Calculated properties

compound; space group; functional; Drude plasma frequency [eV]; root-mean-square Fermi velocity [×10⁵ m/s]; figure of merit ρ0λ [×10⁻¹⁶ Ω m²]; lowest plasma frequency ωp [eV]; max. plasma freq. [eV]; ρ × λ (best axis) [×10⁻¹⁶ Ω m²]
Pd3Au3Zn2; P-62m; r2SCAN; 6.38; 9.50; 11.9; 6.27; 6.58; 10.5
TmTiGe; P4/nmm, no. 129; r2SCAN; 2.84; 3.98; 25.5; 1.59; 3.30; 19.3
MgAg2In; P63/mmc; r2SCAN; 6.71; 11.4; 13.0; 5.15; 7.37; 11.2
La6Sn2BiSe3; C2/m, no. 12; r2SCAN+rVV10; 2.51; 5.51; 43.6; 2.23; 2.70; 38.1
Cu14AgGa; Amm2, no. 38; r2SCAN; 6.90; 8.73; 9.48; 6.86; 6.94; 9.41
TaW4; I4/m, no. 87; r2SCAN; 6.59; 8.71; 10.6; 6.55; 6.66; 10.4
Mg4Au3Bi; R-3m, no. 166; r2SCAN; 6.13; 10.4; 14.1; 6.09; 6.22; 13.5
SrAg2Ga; P63/mmc, no. 194; r2SCAN; 5.85; 8.41; 13.0; 3.05; 6.84; 9.99
Sc2Zn2Ga3; Cmcm, no. 63; r2SCAN; 3.13; 4.46; 24.9; 2.43; 4.14; 15.0
Nb4RhPt3; P4/mmm, no. 123; r2SCAN; 6.05; 5.82; 8.35; 4.54; 6.68; 6.96
Ba2TaNb4O9; P4/mmm, no. 123; r2SCAN; 3.06; 5.92; 31.5; 0.87; 3.69; 21.7
Ti6Ge5; Ibam, no. 72; r2SCAN; 2.02; 1.63; 22.4; 1.25; 2.76; 13.8